Computed values

amorphous indium gallium zinc oxide with an atomic ratio of In:Ga:Zn = 1:4:1, O atom (bonded to 3 Ga; 2.73 Å from the defect) at interstitial H (charge -1; as H on metal; nearest metals Ga at 1.6 Å, Zn at 2.5 Å, Ga at 2.7 Å, In at 2.9 Å and In at 3.3 Å) by HSE06 on r²SCAN geometries (remark: such values missed their lab check; a learned potential made the glass; usually not the lowest form at this charge) => ¹⁷O C_Q 4.40 MHz
hydroxylated monoclinic ZrO2(-111), with 4.5 bridging OH per nm², reaction O-H* + Ru(EtCp)2 → O-Ru(EtCp)* + EtCpH (Ru(EtCp)2 = bis(ethylcyclopentadienyl)ruthenium) at a full inhibitor layer of butylphosphonic acid (bound by BuPO3H2 + OH* → PC4H10O3* + H2O; 4.5 per nm²), 1.33 nm² cell, gas at 10 Pa by transition-state theory on rev-vdW-DF2//r²SCAN+rVV10 (remark: not checked against measurements; from a constrained structure, not a true saddle; the reference layer relaxed to a lower form; with estimated vibrations) => base-10 logarithm of the unimolecular rate constant from the adsorbed state in s⁻¹ at 250 °C -83.5
indium gallium oxide (amorphous, 2 In per 1 Ga), O atom (neighbours In at 2.06 Å (which has 3 O), In at 2.14 Å (6 O), In at 2.18 Å (6 O); 3.71 Å from the defect) at an O vacancy (charge +1; the missing O was bonded to 4 In; nearest metals In at 2.1 Å, In at 2.2 Å, In at 2.3 Å, In at 2.7 Å and Ga at 3.6 Å) by LAK on r²SCAN geometries (remark: not checked against measurements; a learned potential made the glass; this form is never the stable one in HSE06) => isotropic hyperfine interaction constant of the ¹⁷O nucleus -26.6 MHz, oxygen-17 principal hyperfine parameter A of smallest magnitude -16.4 MHz, intermediate-magnitude ¹⁷O A-tensor principal component -16.6 MHz, ¹⁷O hyperfine principal value (largest in magnitude) -46.7 MHz
ordered In0.125Al0.875N [Cm], K_In defect, an ordered alloy by DD-RSH-CAM => nearest-neighbor K-N distance (charge state +2) 2.30 Å, K off-site displacement, q = +2 0.03 Å, nearest-neighbor K-N distance (charge state +1) 2.30 Å, K off-site displacement, q = +1 0.10 Å, nearest-neighbor K-N distance (charge state 0) 2.27 Å, K off-site displacement, q = 0 0.20 Å
a-HfO2 with an OH site density of 6.7 sites/nm², reaction HfCl4 → HfCl3* + Cl* at a full inhibitor layer of butylamine (bound by BuNH2 + OH* → C4H10N* + H2O; 4.2 per nm²), less one molecule per cell,, 1.19 nm² cell by r²SCAN+rVV10 (remark: not checked against measurements; one patch of a glass that a learned potential made) => reaction energy before product desorption, relative to the separated reactants -1.85 eV
gas-phase reaction Si(nPr)(NMe2)3 → Si(NMe2)3 + nPr by ωB97M(2)//PBE0-D3(BJ) => DH_298 (bond dissociation enthalpy) 378.8 kJ/mol
SiO2 (amorphous, 4.1 surface OH per nm²), C atom (in a molecule with no bond to the surface; bonded to 3 H and C) of intact adsorbed BuOH, coverage 0.69 per nm² by PBEsol ΔSCF on r²SCAN+rVV10 geometries (remark: not checked against measurements; one small patch, and a learned potential made the glass; the surface is metastable, as it has a lower form) => core-level C 1s binding-energy shift (relative to C bonded to 3 H and C in gaseous BuOH) -1.05 eV
gas-phase reaction SiF3I → SiF3 + I by CCSD(T)//PBE0-D3(BJ) => 298 K enthalpy of reaction 328.5 kJ/mol